Crystal & Space group & Method & Result \\
\hline
TiPt$_{5}$P & P4/mmm & MACE-MPA-0 (machine-learned potential) & lowest q = 0 optical phonon frequency ν$_{opt}$ (minus sign if imaginary) 71.20 cm⁻¹ \\
Ni$_{6}$SnPb & Cmmm & HISS+SOC & atomic volume 12.6 Å³ per atom \\